Relaxed structures from a DFT study of CuCl adsorbed on Al-terminated θ-CuAl2(001) precovered with 5.5 Cu per nm²

They can include metastable forms and reference structures, such as a clean host or a free molecule. Learned potentials proposed many of the starting structures, and made any amorphous part.

A slab (Al64ClCu33), relaxed in rev-vdW-DF2 with the first 48 atoms held:
98
Lattice="12.0884 0 0 0 12.0884 0 0 0 22.5" pbc="T T F"
Al 3.979 0.957 6
Al 10.023 0.957 6
Al 0.957 2.065 6
Al 7.001 2.065 6
Al 5.088 3.979 6
Al 11.132 3.979 6
Al 2.065 5.088 6
Al 8.11 5.088 6
Al 3.979 7.001 6
Al 10.023 7.001 6
Al 0.957 8.11 6
Al 7.001 8.11 6
Al 5.088 10.023 6
Al 11.132 10.023 6
Al 2.065 11.132 6
Al 8.11 11.132 6
Cu 0 0 7.218
Cu 6.044 0 7.218
Cu 3.022 3.022 7.218
Cu 9.066 3.022 7.218
Cu 0 6.044 7.218
Cu 6.044 6.044 7.218
Cu 3.022 9.066 7.218
Cu 9.066 9.066 7.218
Al 2.065 0.957 8.435
Al 8.11 0.957 8.435
Al 5.088 2.065 8.435
Al 11.132 2.065 8.435
Al 0.957 3.979 8.435
Al 7.001 3.979 8.435
Al 3.979 5.088 8.435
Al 10.023 5.088 8.435
Al 2.065 7.001 8.435
Al 8.11 7.001 8.435
Al 5.088 8.11 8.435
Al 11.132 8.11 8.435
Al 0.957 10.023 8.435
Al 7.001 10.023 8.435
Al 3.979 11.132 8.435
Al 10.023 11.132 8.435
Cu 0 0 9.653
Cu 6.044 0 9.653
Cu 3.022 3.022 9.653
Cu 9.066 3.022 9.653
Cu 0 6.044 9.653
Cu 6.044 6.044 9.653
Cu 3.022 9.066 9.653
Cu 9.066 9.066 9.653
Al 8.168 11.181 10.585
Al 7.032 2.04 10.711
Al 10.002 7.016 10.723
Al 4.025 0.953 10.822
Al 5.026 4.017 10.753
Al 11.106 3.994 10.752
Al 2.048 5.058 10.83
Al 6.978 8.128 10.766
Al 5.094 10.045 10.834
Al 11.201 9.979 10.809
Al 0.931 2.08 10.852
Al 8.046 5.08 10.945
Al 3.95 6.984 10.863
Al 1.034 8.024 10.887
Al 2.118 11.112 10.856
Al 10.098 1.05 10.966
Cu 3.032 3.049 12.07
Cu 5.965 6.036 12.14
Cu 3.074 9.065 12.069
Cu 0.103 12.039 12.071
Cu 6.241 0.029 12.198
Cu 9.059 3.128 12.235
Cu 0.072 5.922 12.241
Cu 9.159 9.207 12.169
Cu 6.525 3.486 12.587
Cu 8.719 11.8 12.805
Cu 9.7 5.865 12.886
Al 2.227 0.894 13.071
Al 11.247 8.079 13.096
Al 6.965 9.922 13.094
Al 7.787 7.405 13.316
Al 4.834 1.648 13.426
Al 4.372 10.906 13.389
Al 11.037 3.887 13.506
Al 4.974 7.871 13.492
Cu 10.49 1.369 13.564
Al 1.66 4.561 13.643
Al 4.415 4.805 13.65
Al 1.994 7.255 13.558
Al 1.164 9.993 13.584
Al 10.629 10.697 13.691
Al 7.745 1.64 13.834
Al 7.77 4.857 14.134
Cu 0.324 0.024 14.548
Cu 3.104 2.852 14.638
Cu 3.214 9.111 14.634
Al 0.623 2.349 14.888
Cu 5.823 3.311 14.981
Cu 2.656 11.508 14.989
Cl 7.346 1.727 16.054

A slab (Al64ClCu33), relaxed in rev-vdW-DF2 with the first 48 atoms held:
98
Lattice="12.0884 0 0 0 12.0884 0 0 0 22.5" pbc="T T F"
Al 3.979 0.957 6
Al 10.023 0.957 6
Al 0.957 2.065 6
Al 7.001 2.065 6
Al 5.088 3.979 6
Al 11.132 3.979 6
Al 2.065 5.088 6
Al 8.11 5.088 6
Al 3.979 7.001 6
Al 10.023 7.001 6
Al 0.957 8.11 6
Al 7.001 8.11 6
Al 5.088 10.023 6
Al 11.132 10.023 6
Al 2.065 11.132 6
Al 8.11 11.132 6
Cu 0 0 7.218
Cu 6.044 0 7.218
Cu 3.022 3.022 7.218
Cu 9.066 3.022 7.218
Cu 0 6.044 7.218
Cu 6.044 6.044 7.218
Cu 3.022 9.066 7.218
Cu 9.066 9.066 7.218
Al 2.065 0.957 8.435
Al 8.11 0.957 8.435
Al 5.088 2.065 8.435
Al 11.132 2.065 8.435
Al 0.957 3.979 8.435
Al 7.001 3.979 8.435
Al 3.979 5.088 8.435
Al 10.023 5.088 8.435
Al 2.065 7.001 8.435
Al 8.11 7.001 8.435
Al 5.088 8.11 8.435
Al 11.132 8.11 8.435
Al 0.957 10.023 8.435
Al 7.001 10.023 8.435
Al 3.979 11.132 8.435
Al 10.023 11.132 8.435
Cu 0 0 9.653
Cu 6.044 0 9.653
Cu 3.022 3.022 9.653
Cu 9.066 3.022 9.653
Cu 0 6.044 9.653
Cu 6.044 6.044 9.653
Cu 3.022 9.066 9.653
Cu 9.066 9.066 9.653
Al 8.125 11.158 10.615
Al 5.121 3.996 10.717
Al 11.097 4.026 10.745
Al 8.146 5.139 10.743
Al 2.187 11.185 10.672
Al 0.888 2.13 10.839
Al 3.943 6.949 10.822
Al 1.001 7.979 10.842
Al 6.991 8.163 10.802
Al 11.159 9.965 10.776
Al 4.148 1.038 10.874
Al 10.087 0.988 10.905
Al 7.094 2.041 10.91
Al 2.034 5.065 10.865
Al 10.075 7.062 10.851
Al 5.08 10.08 10.887
Cu 2.995 3.038 12.011
Cu 6.021 6.058 12.112
Cu 9.125 9.196 12.136
Cu 0.051 12.068 12.051
Cu 9.153 2.961 12.213
Cu 3.092 8.986 12.151
Cu 6.147 0.089 12.254
Cu 0.052 5.926 12.331
Al 0.896 9.848 12.743
Al 2.335 0.708 12.805
Cu 5.412 2.623 12.772
Cu 9.646 5.439 12.804
Cu 8.734 11.868 12.805
Al 7.034 9.988 13.145
Al 7.953 7.199 13.245
Al 5.136 8.075 13.193
Al 7.321 4.304 13.299
Al 11.216 3.584 13.407
Al 4.23 4.883 13.359
Al 2.153 7.049 13.454
Al 10.707 7.692 13.527
Al 4.419 10.797 13.546
Cu 10.608 1.165 13.691
Al 1.636 4.39 13.671
Al 10.522 10.584 13.8
Al 7.679 1.66 13.927
Cu 3.259 2.614 14.389
Cu 0.589 11.628 14.496
Cu 2.465 9.878 14.608
Al 5.231 1.073 14.713
Al 0.841 1.936 14.783
Cu 0.033 9.127 14.925
Cu 2.966 0.191 15.065
Cl 1.813 7.724 15.751

A slab (Al64ClCu33), relaxed in rev-vdW-DF2 with the first 48 atoms held:
98
Lattice="12.0884 0 0 0 12.0884 0 0 0 22.5" pbc="T T F"
Al 3.979 0.957 6
Al 10.023 0.957 6
Al 0.957 2.065 6
Al 7.001 2.065 6
Al 5.088 3.979 6
Al 11.132 3.979 6
Al 2.065 5.088 6
Al 8.11 5.088 6
Al 3.979 7.001 6
Al 10.023 7.001 6
Al 0.957 8.11 6
Al 7.001 8.11 6
Al 5.088 10.023 6
Al 11.132 10.023 6
Al 2.065 11.132 6
Al 8.11 11.132 6
Cu 0 0 7.218
Cu 6.044 0 7.218
Cu 3.022 3.022 7.218
Cu 9.066 3.022 7.218
Cu 0 6.044 7.218
Cu 6.044 6.044 7.218
Cu 3.022 9.066 7.218
Cu 9.066 9.066 7.218
Al 2.065 0.957 8.435
Al 8.11 0.957 8.435
Al 5.088 2.065 8.435
Al 11.132 2.065 8.435
Al 0.957 3.979 8.435
Al 7.001 3.979 8.435
Al 3.979 5.088 8.435
Al 10.023 5.088 8.435
Al 2.065 7.001 8.435
Al 8.11 7.001 8.435
Al 5.088 8.11 8.435
Al 11.132 8.11 8.435
Al 0.957 10.023 8.435
Al 7.001 10.023 8.435
Al 3.979 11.132 8.435
Al 10.023 11.132 8.435
Cu 0 0 9.653
Cu 6.044 0 9.653
Cu 3.022 3.022 9.653
Cu 9.066 3.022 9.653
Cu 0 6.044 9.653
Cu 6.044 6.044 9.653
Cu 3.022 9.066 9.653
Cu 9.066 9.066 9.653
Al 0.987 2.106 10.648
Al 5.07 3.991 10.674
Al 10.077 7.066 10.683
Al 8.083 11.089 10.665
Al 4.046 0.98 10.847
Al 11.164 4.002 10.784
Al 8.166 5.142 10.758
Al 3.917 6.984 10.843
Al 6.978 8.122 10.825
Al 5.06 10.048 10.832
Al 11.127 9.984 10.816
Al 2.101 11.093 10.754
Al 9.984 0.892 10.867
Al 7.047 2.087 10.868
Al 1.99 5.033 10.921
Al 0.989 8.053 10.89
Cu 0.024 11.992 11.997
Cu 3 9.101 12.072
Cu 6.056 0.1 12.19
Cu 3.119 3.021 12.198
Cu 9.249 2.985 12.197
Cu 5.981 6.006 12.152
Cu 9.062 9.077 12.248
Cu 12.02 6.049 12.302
Al 2.163 0.739 12.772
Al 11.675 2.232 12.83
Cu 9.504 6.466 12.929
Cu 8.471 11.909 12.876
Cu 5.68 3.46 12.97
Al 3.829 5.249 13.119
Al 11.303 8.299 13.135
Al 6.876 9.991 13.083
Al 7.773 4.699 13.444
Al 4.33 10.853 13.428
Al 4.807 7.948 13.488
Al 1.913 7.275 13.562
Al 7.449 7.487 13.615
Al 7.419 1.871 13.713
Al 1.355 4.429 13.684
Al 1.11 10.242 13.696
Al 10.534 10.879 13.662
Al 10.574 4.52 13.837
Al 4.541 1.466 13.958
Cu 9.926 1.251 14.188
Cu 0.257 0.409 14.493
Cu 2.219 2.269 14.614
Cu 3.049 9.214 14.675
Cu 2.707 11.838 14.929
Cu 11.989 2.805 15.136
Cl 10.528 4.356 16.114

A slab (Al64ClCu33), relaxed in rev-vdW-DF2 with the first 48 atoms held:
98
Lattice="12.0884 0 0 0 12.0884 0 0 0 22.5" pbc="T T F"
Al 3.979 0.957 6
Al 10.023 0.957 6
Al 0.957 2.065 6
Al 7.001 2.065 6
Al 5.088 3.979 6
Al 11.132 3.979 6
Al 2.065 5.088 6
Al 8.11 5.088 6
Al 3.979 7.001 6
Al 10.023 7.001 6
Al 0.957 8.11 6
Al 7.001 8.11 6
Al 5.088 10.023 6
Al 11.132 10.023 6
Al 2.065 11.132 6
Al 8.11 11.132 6
Cu 0 0 7.218
Cu 6.044 0 7.218
Cu 3.022 3.022 7.218
Cu 9.066 3.022 7.218
Cu 0 6.044 7.218
Cu 6.044 6.044 7.218
Cu 3.022 9.066 7.218
Cu 9.066 9.066 7.218
Al 2.065 0.957 8.435
Al 8.11 0.957 8.435
Al 5.088 2.065 8.435
Al 11.132 2.065 8.435
Al 0.957 3.979 8.435
Al 7.001 3.979 8.435
Al 3.979 5.088 8.435
Al 10.023 5.088 8.435
Al 2.065 7.001 8.435
Al 8.11 7.001 8.435
Al 5.088 8.11 8.435
Al 11.132 8.11 8.435
Al 0.957 10.023 8.435
Al 7.001 10.023 8.435
Al 3.979 11.132 8.435
Al 10.023 11.132 8.435
Cu 0 0 9.653
Cu 6.044 0 9.653
Cu 3.022 3.022 9.653
Cu 9.066 3.022 9.653
Cu 0 6.044 9.653
Cu 6.044 6.044 9.653
Cu 3.022 9.066 9.653
Cu 9.066 9.066 9.653
Al 8.158 11.159 10.609
Al 5.026 4.012 10.72
Al 10.024 7.027 10.728
Al 7.031 2.02 10.773
Al 0.924 2.099 10.799
Al 11.1 3.997 10.777
Al 2.053 5.078 10.824
Al 7.001 8.123 10.785
Al 5.105 10.034 10.817
Al 11.21 9.984 10.798
Al 4.07 0.98 10.91
Al 10.089 1.029 10.943
Al 8.098 5.109 10.907
Al 3.959 6.996 10.885
Al 1.051 8.025 10.879
Al 2.135 11.133 10.85
Cu 3.021 3.07 12.059
Cu 3.086 9.075 12.069
Cu 0.086 12.068 12.058
Cu 9.039 3.044 12.202
Cu 0.071 5.951 12.219
Cu 5.983 6.07 12.171
Cu 9.2 9.182 12.182
Cu 6.171 12.086 12.167
Cu 6.545 3.644 12.547
Cu 8.708 11.89 12.815
Al 2.154 0.971 13.012
Cu 9.779 6.138 12.996
Al 11.352 8.17 13.095
Al 7.052 9.948 13.101
Al 7.737 7.415 13.374
Al 4.492 10.68 13.45
Al 10.931 3.999 13.532
Al 4.346 4.768 13.539
Al 2.031 7.243 13.542
Cu 10.495 1.411 13.595
Al 1.599 4.566 13.629
Al 4.936 7.847 13.556
Al 1.235 10.074 13.593
Al 10.649 10.754 13.668
Al 4.762 1.266 13.838
Al 7.516 1.657 13.764
Al 8.093 4.747 14.029
Cu 0.373 0.068 14.547
Cu 3.05 2.84 14.592
Cu 3.167 9.093 14.715
Al 0.534 2.413 14.871
Cu 5.757 3.174 14.887
Cu 2.828 11.661 14.883
Cl 7.391 4.499 16.145
